When the reaction O-H* + O-Si(OH)3* → (O)2Si(OH)2* + H2O (condensation; following O-H* + SiCl4 → O-SiCl3* + HCl and then O-SiCl3* + H2O → O-SiCl2(OH)* + HCl and then O-SiCl2(OH)* + H2O → O-SiCl(OH)2* + HCl and then O-SiCl(OH)2* + H2O → O-Si(OH)3* + HCl; the grafted Si is bonded to one O of the surface) on amorphous SiO₂ surface with 4.1 OH groups per square nanometer (1.45 nm² cell) is calculated with r²SCAN+rVV10 (remark: one patch of a glass that a learned potential made), the outward dipole moment change Δμ per cell after the reaction step, relative to the surface before it, excluding any gas-phase product is -0.38 e Å.